DFT results

With HSE06 hybrid DFT, we obtain for monoclinic LiNb7O12 (space group P2_1/c) a theoretical band gap of 0.64 eV.